Computed values

## barium platinum silicide (Ba2PtSi) [Amm2, No. 38], rubidium incorporated on the barium sublattice (Rb_Ba) (next to 6 Ba, 3 Pt and 4 Si), 1-in-16 replacement
DFT (PBEsol) results
energy of substitution: 1.09 eV

## tantalum ruthenium rhodium germanide (TaRuRhGe), (100) film, thickness ~8 Å, Pt replacing the outermost Rh atoms
SCAN+rVV10 results
electron work function: 4.97 eV

## La2Co2Pb3GeSi2 [C2, No. 5]
DFT (r2SCAN) results
ΔEf: -0.33 eV/atom

## RuAl2 [I4/mmm], Bi substituting for Al, 1 in 18
DFT (PBEsol) results
remark: doubtful: the moment doesn't fit the electron count, so bands are partly filled on this k-mesh
reflectivity at 589 nm: 45.00 %
refractive index at a wavelength of 589 nm: 4.783
extinction coefficient κ (λ = 589 nm): 1.159
refractive index at a wavelength of 193 nm: 1.774
extinction coefficient κ (λ = 193 nm): 2.994

## La3Rh2 intermetallic [R-3, No. 148]
DFT (r2SCAN) results
unit cell dimension a: 8.977 Å
c: 17.06 Å

## Cd6Te5Se [Cm]
HSE06@PBE results
calculated energy band gap: 1.21 eV

## AgAl intermetallic [R-3m, No. 166], cadmium incorporated on the aluminum sublattice (Cd_Al) (next to 3 Ag and 9 Al), 1-in-16 replacement
r2SCAN+SOC results
DOS near EF (about ±0.4 eV): 0.275 states/eV per atom

## LaYRhCu intermetallic [F-43m, No. 216], (1 1 0) slab, thickness t = 12.3 Å
hybrid DFT (HSE06) results
remark: doubtful: it includes the strain energy of another functional's geometry
surface energy per unit area: 0.88 J m⁻²

## indium gallium sulfide (InGaS2) [P21/m, No. 11], (0 1 0) slab, thickness t = 11.0 Å
HISS results
calculated energy band gap: 1.87 eV

## RhPt2Cu4Ni [I4/mmm]
HISS results
DOS near EF (about ±0.4 eV): 0.540 states/eV per atom

## Au12CuIn3 intermetallic [Amm2, No. 38], neutral nitrogen interstitial (N_i), relative to the pure elements, supercell of 32 atoms
hybrid DFT (HSE06) results
remark: doubtful: it includes the strain energy of another functional's geometry
E_form: 3.82 eV

## SrCa2Cu9 [C2/m]
DFT (r2SCAN) results
smallest interatomic separation: 2.495 Å

## Pd4Pt4SiGe3 [I4mm, No. 107]
SOGGA results
volume: 15.2 A^3/atom

## magnesium platinum silicide (Mg4PtSi2) [R-3m, No. 166], (11-20) slab, thickness t = 11.0 Å
HISS results
electron work function: 4.05 eV

## Hf2SnSe5Te [Cm, No. 8], sheet, number of layers: 2
HSE06+D3 results
remark: doubtful
ionization energy: 5.84 eV

## barium strontium manganese fluoride (BaSrMn2F12) [R-3m, No. 166]
SevenNet-l3i5 (machine-learned potential) results
C44: 17.59 GPa
highest zone-center phonon frequency of the computed cell: 579.3 cm-1
VRH Poisson's ratio: 0.358
longitudinal wave velocity of the polycrystalline aggregate: 4.175 km/s
vt (polycrystal): 1.962 km/s
Debye temperature (elastic): 273.2 K

## wurtzite magnesium telluride, vanadium incorporated on the magnesium sublattice, 1-in-18 replacement
hybrid DFT (HSE06) results
remark: doubtful
calculated width of the largest electronic gap close to EF: 2.260 eV
calculated highest occupied to lowest unoccupied eigenvalue gap: 2.260 eV
experimental value: undoped MgTe (β, wurtzite, P63mc): band gap = 3.49 eV (direct)

## strontium platinum gallium germanide (Sr3PtGa3Ge2) [P-62m, No. 189], (10-10) slab, thickness t = 6.2 Å
DFT (PBEsol) results
surface energy per unit area: 0.91 J m⁻²

## magnesium zinc oxide (MgZn2O3) [P21/m, No. 11], lithium incorporated on the zinc sublattice (Li_Zn) (site 2 of 2), 1-in-8 replacement
DFT (PBEsol) results
remark: doubtful: the moment doesn't fit the electron count, so bands are partly filled on this k-mesh
total magnetic moment per cell: 0.754 μ_B
maximum local spin moment: 0.076 μ_B

## Zr2NiCu intermetallic [P21/m, No. 11], (0 0 1) slab, thickness t = 5.9 Å
DFT (LDA) results
electron work function: 3.41 eV

## YTiCu2Pd4 intermetallic [Pmm2, No. 25]
HSE12s results
DOS near EF (about ±0.4 eV): 0.432 states/eV per atom
formation energy referenced to the Pmm2 phases of YTiPd6 and YTiCu6: -77.41 meV atom⁻¹

## Ag2CuAl2 intermetallic [R-3m, No. 166], neutral aluminum on the silver site (Al_Ag), 35-atom host supercell
SOGGA results
DOS near EF (about ±0.4 eV): 0.309 states/eV per atom

## rubidium sodium iridium bromide (Rb2NaIrBr6) [P-3m1, No. 164], (11-20) slab, thickness t = 11.0 Å
hybrid DFT (HSE06) results
EA: 3.28 eV

## Pd2Al [I4/mmm], (001) surface, 14.8 Å film
HISS results
calculated energy band gap: 0.00 eV

## Co2PdNi6 intermetallic [C2/m, No. 12], (0 0 1) slab, thickness t = 7.1 Å
PBEsol+DMFT results
max. long-lived d moment (PM state): 1.483 μ_B
max. d-shell μ_inst: 1.817 μ_B
quasiparticle mass renormalisation: 3.712

## Cd2Zn4S3Se3 [P3m1, No. 156], tellurium incorporated on the sulfur sublattice (Te_S) (site 1 of 3), 1-in-12 replacement
rev-vdW-DF2 results
calculated width of the largest electronic gap close to EF: 0.616 eV
calculated highest occupied to lowest unoccupied eigenvalue gap: 0.616 eV

## zirconium aluminum silicide (Zr2AlSi2) [Immm, No. 71]
DFT (r2SCAN) results
volume: 17.2 A^3/atom

## La2Ir3Ga intermetallic [R-3m, No. 166], palladium incorporated on the iridium sublattice (Pd_Ir), 1-in-12 replacement
DFT (r2SCAN) results
DOS near EF (about ±0.4 eV): 0.509 states/eV per atom

## chalcopyrite silver aluminum sulfide, hafnium incorporated on the silver sublattice (Hf_Ag), 1-in-8 replacement
DFT (PBEsol) results
remark: doubtful: the moment doesn't fit the electron count, so bands are partly filled on this k-mesh
calculated width of the largest electronic gap close to EF: 1.671 eV
calculated highest occupied to lowest unoccupied eigenvalue gap: 0.000 eV
experimental value: undoped AgAlS2 (chalcopyrite, I-42d): band gap = 3.13 eV

## HfZrMo2Si2 [Pmn21]
DFT (LDA) results
remark: doubtful: it includes the strain energy of another functional's geometry
formation energy referenced to the Pnma phases of HfMoSi and ZrMoSi: 0.954 meV atom⁻¹

## indium bismuthide [P4/nmm, No. 129], phosphorus incorporated on the bismuth sublattice (P_Bi), 1-in-16 replacement
DFT (PBEsol) results
unit cell dimension a: 4.865 Å
c: 4.881 Å
mean distance between the dopant and its 4 nearest neighbours: 2.729 Å
relative variation of the volume per atom: -1.308 %

## magnesium zinc selenide (MgZn4Se5) [I-4, No. 82], (1 0 0) slab, thickness t = 4.5 Å
BEEF-vdW results
EA: 4.01 eV